First-principles data

crystal; system; method; work function [eV]
L10 FePd(110) slab; 3.8 Å film; AM05; 4.43
MoAlB MAB phase(001) slab; 4.6 Å film; PBEsol; 4.43